Calculated properties

At the HSE06+SOC level, p-type transport in AgGaLa₂S₅ [Cmc2₁] shows a Seebeck coefficient at 300 K (doping 1e+18 per cm³) of 676 μV/K, a Seebeck coefficient at 300 K (doping 1e+19 per cm³) of 478 μV/K, a Seebeck coefficient at 300 K (doping 1e+20 per cm³) of 284 μV/K and a Seebeck coefficient at 300 K (doping 1e+21 per cm³) of 113 μV/K. According to HSE06+SOC, p-type transport in Ba₂O₃Sr [P3̄m1] has a Seebeck coefficient at 300 K (doping 1e+18 per cm³) of 726 μV/K, a Seebeck coefficient at 300 K (doping 1e+19 per cm³) of 528 μV/K, a Seebeck coefficient at 300 K (doping 1e+20 per cm³) of 333 μV/K and a Seebeck coefficient at 300 K (doping 1e+21 per cm³) of 159 μV/K. At the HSE06+SOC level, electrons in CsGa7 [R-3m] shows a Seebeck coefficient at 300 K (doping 1e+18 per cm³) of -31 μV/K, a Seebeck coefficient at 300 K (doping 1e+19 per cm³) of -31 μV/K, a Seebeck coefficient at 300 K (doping 1e+20 per cm³) of -29 μV/K and a Seebeck coefficient at 300 K (doping 1e+21 per cm³) of -11 μV/K. According to HSE06+SOC, free carriers (electrons) in FLa₂NSe [C2/m] has a Seebeck coefficient at 300 K (doping 1e+18 per cm³) of -520 μV/K, a Seebeck coefficient at 300 K (doping 1e+19 per cm³) of -326 μV/K, a Seebeck coefficient at 300 K (doping 1e+20 per cm³) of -159 μV/K and a Seebeck coefficient at 300 K (doping 1e+21 per cm³) of -61 μV/K. At the r²SCAN+SOC level, electrons in Ca3Ge2As4 [P21/c] (remark: The undoped crystal's own electrons and holes change the coefficient by 10 μV/K or more up to 10¹⁸ per cm³ at 900 K, and the second set's often at heavier doping and lower temperature too. Those values hang on the gap, and on giving electrons and holes the same relaxation time. r2SCAN usually makes a gap too narrow. In the DFT code and without spin-orbit coupling, HSE06 gives these bands a gap of 1.22 eV) shows a Seebeck coefficient at 300 K (doping 1e+18 per cm³) of -537 μV/K, a Seebeck coefficient at 300 K (doping 1e+19 per cm³) of -341 μV/K, a Seebeck coefficient at 300 K (doping 1e+20 per cm³) of -162 μV/K and a Seebeck coefficient at 300 K (doping 1e+21 per cm³) of -32 μV/K. According to r²SCAN+SOC, p-type transport in HNaO₈P₂Zn₂ [P1̄] (remark: The holes are so heavy that they may hop rather than move in bands, which the calculation assumes) has a Seebeck coefficient at 300 K (doping 1e+18 per cm³) of 735 μV/K, a Seebeck coefficient at 300 K (doping 1e+19 per cm³) of 536 μV/K, a Seebeck coefficient at 300 K (doping 1e+20 per cm³) of 338 μV/K and a Seebeck coefficient at 300 K (doping 1e+21 per cm³) of 139 μV/K. According to r²SCAN+SOC, free carriers (electrons) in AsSc₃Te₃ [P2₁/m] (remark: The undoped crystal's own electrons and holes change the coefficient by 10 μV/K or more up to 10²⁰ per cm³ at 300 K, up to 10²¹ at 600 K and up to 10²¹ at 900 K, and the second set's often at heavier doping and lower temperature too. Those values hang on the overlap, and on giving electrons and holes the same relaxation time. r2SCAN can close a real gap) has a Seebeck coefficient at 300 K (doping 1e+18 per cm³) of -7 μV/K, a Seebeck coefficient at 300 K (doping 1e+19 per cm³) of -8 μV/K, a Seebeck coefficient at 300 K (doping 1e+20 per cm³) of -15 μV/K and a Seebeck coefficient at 300 K (doping 1e+21 per cm³) of -13 μV/K. According to r²SCAN+SOC, free carriers (electrons) in In₂Se₅ [Cc] has a Seebeck coefficient at 300 K (doping 1e+18 per cm³) of -365 μV/K, a Seebeck coefficient at 300 K (doping 1e+19 per cm³) of -181 μV/K, a Seebeck coefficient at 300 K (doping 1e+20 per cm³) of -64 μV/K and a Seebeck coefficient at 300 K (doping 1e+21 per cm³) of -42 μV/K. According to HSE06+SOC, p-type transport in chalcopyrite AlCuS₂ has a Seebeck coefficient at 300 K (doping 1e+18 per cm³) of 544 μV/K, a Seebeck coefficient at 300 K (doping 1e+19 per cm³) of 350 μV/K, a Seebeck coefficient at 300 K (doping 1e+20 per cm³) of 188 μV/K and a Seebeck coefficient at 300 K (doping 1e+21 per cm³) of 94 μV/K. At the HSE06+SOC level, free carriers (electrons) in ordered CdSnSb₀.₅P₁.₅ [C2] shows a Seebeck coefficient at 300 K (doping 1e+18 per cm³) of -170 μV/K and a Seebeck coefficient at 300 K (doping 1e+19 per cm³) of -54 μV/K. At the HSE06+SOC level, holes in InTeSe3 [P21/m] shows a Seebeck coefficient at 300 K (doping 1e+18 per cm³) of 1 μV/K, a Seebeck coefficient at 300 K (doping 1e+19 per cm³) of 1 μV/K, a Seebeck coefficient at 300 K (doping 1e+20 per cm³) of 2 μV/K and a Seebeck coefficient at 300 K (doping 1e+21 per cm³) of 20 μV/K. At the r²SCAN+SOC level, free carriers (electrons) in Ba₂FInO₃ [P4/nmm] shows a Seebeck coefficient at 300 K (doping 1e+18 per cm³) of -380 μV/K, a Seebeck coefficient at 300 K (doping 1e+19 per cm³) of -192 μV/K and a Seebeck coefficient at 300 K (doping 1e+20 per cm³) of -59 μV/K.